Crystal & Symmetry & System & Theory & E$_{vac}$ − E$_{VBM}$ [eV] \\
\hline
MgSn2F6 & P21/c & (011) surface, ending in Sn over F, from the bulk band edges & r²SCAN & 7.15 \\